## Au7 Bi1 Cr1 (Amm2)
DFT (r2SCAN) results
density: 15.89 g/cc
ΔE vs. competing phases: 36 meV atom⁻¹
E$_{coh}$ per atom: 3.31 eV atom⁻¹
N(E$_{F}$): 0.36 per eV per atom